Computed values

Q: What does rev-vdW-DF2 give for penetration of atomic fluorine into the silicon-terminated (110) surface of Mo3Si (adsorbed fluorine at 4.4 atoms per nm² (3 per cell), only the most loosely bound atom below the surface, moving from its most favorable site at most 2.15 Å deep to the most favorable one between 2.15 and 4.3 Å deep) (remark: not checked against measurements)?
A: The kinetic prefactor (300 °C) is 6.1e+12 s⁻¹.